Formula  Symmetry  System  Method  Remark  Defect formation energy [eV]
LaY3O6  R3  neutral Y vacancy (site 3 of 3), 70-atom cell, from the pure elements  LDA  doubtful: it includes the strain energy of another functional's geometry  13.89
Sr-Ir-Ag-Sn compound Sr2Ir3AgSn4  P-4m2, No. 115  neutral Ir-on-Sn antisite defect (site 2 of 3), 30-atom supercell, referenced to the pure elements  r2SCAN  -  1.62
Mg-Pt-Al compound MgPtAl  Pnma, No. 62  neutral missing Pt atom, 24-atom supercell, referenced to the pure elements  PET-MAD-S 1.6 (machine-learned potential)  -  3.27
Zr-Pd-In compound ZrPd14In  P4/mmm, No. 123  neutral Zr-on-Pd antisite defect (site 2 of 5), 32-atom supercell, referenced to the pure elements  PET-MAD-S 1.6 (machine-learned potential)  -  -3.44